At the r²SCAN level, monoclinic AgCNS shows an E_f of 0.21 eV per atom. When it is measured, the formation enthalpy is 21 kcal/mol.
At the r²SCAN level, cubic Ca2GeO4 [Fd-3m, No. 227] shows an E_f of -2.65 eV per atom.
At the HSE06 level, orthorhombic N3NbO2Zr2 [Cmcm, No. 63] shows an E_f of -2.12 eV per atom.
According to r²SCAN, Na2Al2Te3S [Cmcm] has an E_f of -0.94 eV per atom.
According to r²SCAN, orthorhombic Cr2Mo2O12V [Pbcn, No. 60] has an E_f of -2.21 eV per atom.
At the PBEsol level, trigonal AlCaGaSi [P-3m1, No. 164] shows an E_f of -0.37 eV per atom.
At the r²SCAN level, monoclinic O6Ti3V [Pc, No. 7] shows an E_f of -3.07 eV per atom.
At the r2SCAN+U level, monoclinic Ca14H4O38Ti13 [Pm, No. 6] shows an E_f of -3.19 eV per atom.
At the rev-vdW-DF2 level, hexagonal MoS2 [P-62c, No. 190] shows an E_f of -0.95 eV per atom. Measurements on MoS2 (molybdenite, C7, P63/mmc) find a formation enthalpy of -276.1 kJ/mol (298.15 K).
According to r²SCAN, rhombohedral LaNdO3 [R3c, No. 161] has an E_f of -3.60 eV per atom.
According to r2SCAN+rVV10, Li8PbHg4Sn3Te16 [P-4m2] (no spin) has an E_f of -0.53 eV per atom.
According to rev-vdW-DF2, triclinic F7GaPd [P-1, No. 2] has an E_f of -1.83 eV per atom.